formula	symmetry	functional	remark	magnetic moment [μ_B/atom]
RbTl$_2$SbF$_6$	P1, no. 1	r2SCAN+rVV10	-	0.00
Ho2ReOsB4	Pmn21	PBE	4f moments left out	0.00
CaPbEu$_2$Se$_4$	Pmmm, no. 47	r2SCAN	-	0.00
half-Heusler HfCoBi	F-43m	r2SCAN	-	0.00
CsFe$_2$F$_7$	P4/mbm, no. 127	r2SCAN+U	-	0.00
Bi2Se2S	Pnma	r2SCAN+D4	-	0.00
rock-salt MnN	Fm-3m	PBE	-	0.00
TlSb	Pm$\bar{3}$m, no. 221	LDA	-	0.00
BaYCo2O5	P4/nmm	HSE06	-	0.11
Ba$_2$ScOsO$_6$	R$\bar{3}$m, no. 166	r2SCAN	-	0.00
lepidocrocite-type VO(OH)	Cmc2$_1$, no. 36	r2SCAN+rVV10	-	0.00
ordered ZnTe$_{0.6}$S$_{0.4}$	I$\bar{4}$m2, no. 119	r2SCAN+rVV10	-	0.00